Calculated properties

| compound | method | shortest distance across [Å] | interface dipole [eV] |
|---|---|---|---|
| fcc Au(100)/rhombohedral AgScO2(01-12) | r²SCAN+rVV10 | 2.39 | 0.674 |
| tetragonal TiAl(101)/cubic RbCl(110), lattice match 4 | r²SCAN+rVV10 | 2.54 | 2.48 |